DFT results

According to r²SCAN+rVV10 with HSE06 band edges, ZrS3 on WSeS (remark: this method failed a lab check: barrier for holes) has a hole barrier from the lower sheet into the upper of 0.660 eV.
According to r²SCAN+rVV10 with HSE06 band edges, an In2Se3-tet/GaGeTe heterobilayer (remark: this method failed a lab check: barrier for holes) has a hole barrier from the lower sheet into the upper of 0.103 eV.
According to r²SCAN+rVV10 with HSE06 band edges, a WSTe/MoSeS heterobilayer (remark: unreliable, as it has next to no gap; this method failed a lab check: barrier for holes) has a hole barrier from the lower sheet into the upper of -1.43 eV.
According to r²SCAN+rVV10 with HSE06 band edges, MoS2 on Mo0.5W0.5Se2 (remark: this method failed a lab check: barrier for holes) has a hole barrier from the lower sheet into the upper of 0.783 eV.
At the r²SCAN+rVV10 with HSE06 band edges level, SrFI on SnSe2 (remark: this method failed a lab check: barrier for holes) shows a hole barrier from the lower sheet into the upper of 0.709 eV.
According to r²SCAN+rVV10 with HSE06 band edges, a W0.25Mo0.75Te2/PtS2 heterobilayer (remark: this method failed a lab check: barrier for holes) has a hole barrier from the lower sheet into the upper of -1.79 eV.
At the r²SCAN+rVV10 with HSE06 band edges level, PtTeSe on Bi2Se3 (remark: this method failed a lab check: barrier for holes) shows a hole barrier from the lower sheet into the upper of -0.700 eV.
At the r²SCAN+rVV10 with HSE06 band edges level, a WSeS/MoSeS heterobilayer (remark: this method failed a lab check: barrier for holes) shows a hole barrier from the lower sheet into the upper of -0.381 eV.